intermetallic PdNiCuIn2 (#156), neutral Cu-on-Pd antisite defect (Cu_Pd) (next to 3 Cu, 5 In and 3 Ni), 30-atom host supercell by r²SCAN+rVV10 → density of electronic states g(E) within roughly 0.4 eV on either side of the Fermi level 0.464 states/eV per atom
intermetallic Zr3Au3Cu2 (#189), Nb-for-Zr substitution (Nb_Zr), substituted fraction x = 1/9 by hybrid DFT (HSE06) → density of electronic states g(E) within roughly 0.4 eV on either side of the Fermi level 0.639 states/eV per atom
vanadium oxide VO2 (#63) by DFT (PBEsol) → density of electronic states g(E) within roughly 0.4 eV on either side of the Fermi level 0.432 states/eV per atom, spin polarization near the Fermi level 84.64 %, largest atomic spin magnetic moment 1.348 Bohr magnetons
calcium manganese ruthenium phosphide CaMnRuP2 (#22) by DFT (r2SCAN) → density of electronic states g(E) within roughly 0.4 eV on either side of the Fermi level 0.478 states/eV per atom, spin polarization near the Fermi level -38.98 %, largest atomic spin magnetic moment 1.717 Bohr magnetons